formula	symmetry	theory	V/N [Å3/atom]
AgTiZr	I4mm, tetragonal	TM	18.9